a Ga vacancy near the interface of HfO2 on GaN(0001), 6.1 Å into the GaN from interface 1, the Ga face, (0001), of GaN against HfO2, at a site bonded to 4 N by DFT-HSE06 (remark: one site in one model; a metastable level; the defect moves or rebonds away from this site; a broken-symmetry spin state; this method missed its lab check; includes rebonding) → defect level above the GaN VBM for a change of charge from +2 to +1 with atoms frozen in the initial-state geometry 2.05 eV, reorganisation energy released in charge state +1 after vertical charge transition from +2 0.71 eV, ΔQ = (Σ m_i ΔR_i²)^½ between charge states +2 and +1 12.4 amu^½ Å
gas-phase silylation Sc(acac)3 + SiH4 → Sc(SiH3)(acac)2 + Hacac, Hacac: acetylacetone (enol), acac: acetylacetonate by ωB97X-D3(BJ) → r_Sc–Si (new bond in product 1) 2.71 Å, Mayer bond order between the newly bonded Sc and Si atoms in the first product 0.84, q_Sc (Hirshfeld, product 1) 0.51 e, length of the newly formed H–O bond in the second product 1.01 Å, Mayer bond order of the second product's new hydrogen–oxygen bond 0.86
a Si dangling bond (backed by three Si) near the interface of Al2O3 on Si(001), 0.9 Å into the Si from interface 1, the upper (001) face of Si against Al2O3, total charge 0, reaction: Si-H + NH3 → Si-NH2 + H2 by DFT-HSE06 (remark: one path at one site in one model; an end point may not be fully relaxed; not checked against measurements) → FS energy vs. lone neutral passivated center and NH3(g) 0.34 eV
a single Nb adatom at a close-packed step of Ir(100) by RPBE (remark: the same calculation in r2SCAN+rVV10 missed its lab check on barriers) → activation energy for adatom hopping on the upper terrace 1.179 eV, step-edge diffusion barrier (hopping along the step's foot) 0.918 eV, step-descent barrier by hopping, from the upper step edge 1.793 eV, Ehrlich–Schwoebel barrier for hopping (step-descent saddle energy minus terrace saddle energy) 0.830 eV, exchange barrier for interlayer transport down the step, measured from the upper-edge site 1.149 eV, excess energy of the exchange-descent transition state over the terrace-diffusion transition state 0.186 eV